Simulation summary

DFT (r2SCAN) predicts that the Fᵢ defect in dititanium nitride in P4₂/mnm, tetragonal (lowest-energy site, F coordinated by 6 Ti and 2 N) has a minimum F-Ti distance of 2.06 Å, a minimum F-N distance of 2.51 Å and a shortest distance from F to any Ti site of the undistorted host lattice of 1.78 Å.